First-principles data

When BaAuZn2Sn [I4mm] is calculated with PBEsol, the formation energy from the elements is -0.47 eV/atom.
We ran PBEsol on InGeSb [P63mc] and found that its density of electronic states g(E) within roughly 0.2 eV on either side of the Fermi level is 0.438 states/eV per atom, its G_VRH is 18.83 GPa, its E_Hill is 49.35 GPa, its second-order elastic constant C11 is 63.69 GPa, its second-order elastic constant C12 is 33.92 GPa and its second-order elastic constant C13 is 32.56 GPa.
We ran LDA on YNiNS [R-3m] and found that its theoretical band gap Eg is 0.00 eV.
When Ga5N2PAs2 [Cm] is calculated with r2SCAN, the hole effective mass (harmonic mean over directions) is 0.129 m_e.
When GaAl3As3Sb [P3m1] (+1.2% isotropic strain within the (0001) plane) is calculated with B1WC, the theoretical band gap Eg is 0.91 eV.
When LaNiGe2Si [I4mm] is calculated with PBEsol, the formation energy from the elements is -0.71 eV/atom.
When TaCo [Pm-3m] is calculated with mTASK (remark: not the ground state), the net magnetization is 0.94 Bohr magnetons per atom.
When RbAu3Te2 [P-3m1] is calculated with WC (remark: doubtful: it relaxed to a cell whose proportions differ from the given one's by over 8%; without LO-TO splitting), the maximum zone-center phonon frequency (no LO-TO splitting) is 216 cm^-1.